Simulation summary

## Ir (space group Fm-3m), randomly placed Br atoms on Ir sites, 2.9 per 100 lattice sites
LDA on PBEsol geometries results
density of states at the Fermi level: 0.90 states/(eV atom)

## W (tungsten) (space group No. 229), randomly distributed substitutional F on W sites, concentration of 3.0 per 100 host sites
LDA on PBEsol geometries results
remark: many defects may have changed form on relaxing
density of states at the Fermi level: 0.47 states/(eV atom)

## Rh (rhodium) (space group No. 225), unsupported (110) film with a thickness of 2.96 nm, made, thickness of 22 atomic planes
DFT (r2SCAN) results
remark: magnetic here, unlike the bulk, perhaps spuriously; functionals differ widely on its moments
density of states at the Fermi level: 1.27 states/(eV atom)

## NiAl (space group Pm-3m), randomly placed In atoms on Al sites, 25.0 per 100 lattice sites, or 50% of the Al sites
LDA on PBEsol geometries results
density of states at the Fermi level: 0.40 states/(eV atom)